Task: estimate the r²SCAN result for an oxygen vacancy near the a-Al2O3/β-Ga2O3(-201) interface (3.3 Å into the β-Ga2O3 layer from interface 1, site with 3 gallium neighbours) (remark: one site in one model; the same calculation in HSE06 missed its lab check).
Answer: (+2/0) charge transition level above the VBM of β-Ga2O3 2.13 eV